Calculated properties

Formula; Symmetry; System; Theory; Result; experiment
Nb5Si2; C2/m; -; DFT-r2SCAN; "density 7.24 g/cm³; energy above competing phases 274 meV/atom; cohesive energy 6.22 eV/atom; states at Fermi level 0.66 per eV per atom"; -
WN2; Fd-3m; without spin polarization; DFT-r2SCAN; "density 4.58 g/cm³; cohesive energy 6.15 eV/atom"; WN2 (hexagonal): density = 7700 kg/m³
GeS4; P1; -; r2SCAN+rVV10; "density 2.48 g/cm³; energy above competing phases 17 meV/atom; cohesive energy 3.50 eV/atom"; -
Pd14InTe; P4/mmm; -; DFT-r2SCAN; "density 11.56 g/cm³; energy above competing phases 22 meV/atom; cohesive energy 4.07 eV/atom; states at Fermi level 0.86 per eV per atom"; -
Zn2In2Se5; C2; -; r2SCAN+rVV10; "density 5.38 g/cm³; energy above competing phases 16 meV/atom; cohesive energy 3.20 eV/atom"; -
Au2RuTe3; C2/c; without spin polarization; r2SCAN+rVV10; "density 10.81 g/cm³; cohesive energy 3.80 eV/atom; states at Fermi level 0.168 per eV per atom"; -
CoAlB; Cmcm; -; DFT-r2SCAN; "density 5.32 g/cm³; energy above competing phases 187 meV/atom; cohesive energy 5.01 eV/atom; states at Fermi level 0.35 per eV per atom"; -
Cu3ZrO5; P-1; -; DFT-r2SCAN; "density 6.13 g/cm³; energy above competing phases 54 meV/atom; cohesive energy 5.22 eV/atom"; -
Cr6Co3NiSi2C2; Pmm2; -; DFT-r2SCAN; "density 6.67 g/cm³; energy above competing phases 179 meV/atom; cohesive energy 4.61 eV/atom; states at Fermi level 0.52 per eV per atom"; -
Y3B; Pnma; -; DFT-r2SCAN; "density 4.56 g/cm³; energy above competing phases 152 meV/atom; cohesive energy 4.72 eV/atom; states at Fermi level 0.31 per eV per atom"; -
Ga2GeO5; Pnma; -; DFT-r2SCAN; "density 5.10 g/cm³; energy above competing phases 33 meV/atom; cohesive energy 4.92 eV/atom"; Ga2GeO5 (Pnnm): density = 4.98 g/cm³
CuSi2O5; C2/m; -; r2SCAN+U+rVV10; "density 2.88 g/cm³; energy above competing phases 67 meV/atom"; -
VMnRuAl; F-43m; -; DFT-r2SCAN; "density 7.50 g/cm³; energy above competing phases 86 meV/atom; cohesive energy 4.90 eV/atom; states at Fermi level 0.54 per eV per atom"; -
ScB3S6; Pa-3; -; r2SCAN+rVV10; "density 2.77 g/cm³; energy above competing phases 80 meV/atom; cohesive energy 4.99 eV/atom"; -
YFeAlSi2; P3m1; -; DFT-r2SCAN; "density 3.96 g/cm³; energy above competing phases 213 meV/atom; cohesive energy 4.67 eV/atom; states at Fermi level 0.30 per eV per atom"; -
AuZn2Bi; P21/m; no spin; r2SCAN+rVV10; "density 10.84 g/cm³; cohesive energy 2.53 eV/atom; states at Fermi level 0.237 per eV per atom"; -
La2PNSe4; P21; -; r2SCAN+rVV10; "density 5.66 g/cm³; energy above competing phases 96 meV/atom"; -
KBa3Ni2Sb2O12; R3m; -; DFT-r2SCAN; "density 6.16 g/cm³; energy above competing phases 63 meV/atom; cohesive energy 4.74 eV/atom; states at Fermi level 0.08 per eV per atom"; -
Co3Si; I-4; -; DFT-r2SCAN; "density 7.77 g/cm³; energy above competing phases 77 meV/atom; cohesive energy 4.87 eV/atom; states at Fermi level 0.39 per eV per atom"; -
CoPtGa2O6; Pnnm; -; r2SCAN+U; "density 7.66 g/cm³; energy above competing phases 25 meV/atom"; -
BiCo2GaO5; P21/c; -; r2SCAN+U+rVV10; "density 6.75 g/cm³; energy above competing phases 69 meV/atom"; -
CuMnTeO4F2; Pna21; -; r2SCAN+U; density 5.43 g/cm³; -
KNa13LaTcSi4O20; I-4; -; DFT-r2SCAN; "density 3.14 g/cm³; cohesive energy 4.84 eV/atom"; -
CuIn2GeO6; Amm2; -; DFT-r2SCAN; "density 6.66 g/cm³; energy above competing phases 36 meV/atom; cohesive energy 4.56 eV/atom; states at Fermi level 0.05 per eV per atom"; -